Simulation summary

monoclinic ZrO2 (space group P21/c), Cr on Zr's site, charge -1, spin 3/2, about C1 symmetry, nucleus: O with 1 Cr at 1.93 Å and 2 Zr at 2.02 to 2.14 Å, 1.93 Å from the atom with the most spin by r2SCAN on HSE06 geometries => oxygen-17 quadrupole coupling constant (QCC) -1.90 MHz, net spin within the atom's Voronoi cell 0.030 electrons
baddeleyite-type hafnium oxide, (C_O + Li_i) complex, charge 0, spin 1/2, on the O site with 4 Hf at a mean 2.20 Å, about C1 symmetry, nucleus: O with 4 Hf at 2.12 to 2.28 Å, 2.72 Å from the atom with the most spin by r2SCAN on HSE06 geometries => oxygen-17 quadrupole coupling constant (QCC) 0.72 MHz, net spin within the atom's Voronoi cell 0.026 electrons
corundum (alumina), (Ca_Al + Ga_Al) complex, charge 0, spin 1/2, about C1 symmetry, nucleus: O with 4 Al at 1.86 to 1.99 Å, 2.56 Å from the atom with the most spin by r2SCAN on HSE06 geometries => oxygen-17 quadrupole coupling constant (QCC) 1.69 MHz, net spin within the atom's Voronoi cell 0.052 electrons
HfZrO4 (space group Pc), Ti on Hf's site next to Y on Hf's site, polar orthorhombic phase, Hf and Zr in alternate (001) planes, charge 0, spin 1/2, about C1 symmetry, nucleus: O with 1 Hf at 2.13 Å, 1 Ti at 2.14 Å, 1 O at 2.26 Å and 1 Zr at 2.27 Å, with the most spin by r2SCAN on HSE06 geometries (remark: a lower, rearranged state exists) => oxygen-17 quadrupole coupling constant (QCC) -8.32 MHz, net spin within the atom's Voronoi cell 0.562 electrons
cubic Y2O3 (space group Ia-3), Sb on Y's site, charge -3, spin 1/2, on the Y site with 6 O at a mean 2.28 Å, about C2 symmetry, nucleus: O with 1 Sb at 2.15 Å and 3 Y at 2.15 to 2.18 Å, 2.15 Å from the atom with the most spin, mean of 2 alike by r2SCAN on HSE06 geometries (remark: this charge is never the stable one) => oxygen-17 quadrupole coupling constant (QCC) -2.28 MHz, net spin within the atom's Voronoi cell 0.093 electrons
MgO (space group Fm-3m), B on Mg's site next to F on O's site, charge -1, spin 1/2, about Cs symmetry, nucleus: O with 5 Mg at 1.95 to 2.06 Å, 2.56 Å from the atom with the most spin, mean of 2 alike by r2SCAN on HSE06 geometries => oxygen-17 quadrupole coupling constant (QCC) 1.34 MHz, net spin within the atom's Voronoi cell 0.025 electrons
β-gallium oxide (space group C2/m, No. 12), (Fe_Ga + Zn_Ga) complex, charge +1, spin 3/2, on the Ga site with 4 O at a mean 1.84 Å and the Ga site with 6 O at a mean 2.00 Å, about C1 symmetry, nucleus: O with 1 Fe at 1.90 Å and 3 Ga at 1.92 to 2.17 Å, 1.9 Å from the atom with the most spin by r2SCAN on HSE06 geometries (remark: the ground state is unsure) => oxygen-17 quadrupole coupling constant (QCC) -4.72 MHz, net spin within the atom's Voronoi cell -0.029 electrons